Calculated properties

Compound, Space group, Method, Remark, Calculated electronic band gap [eV], measured
cubic europium difluoride, -, BLYP, -, 0.00, -
K2ZnSn2Se6, P4/ncc, LAK, -, 2.06, K2ZnSn2Se6 (tetragonal): band gap = 1.71 eV
thallous oxide (Tl2O), R-3m, optB86b-vdW, -, 0.51, -
Er-211 (BaEr2CuO5), Pnma, r²SCAN+D3, 4f levels left out, 1.59, -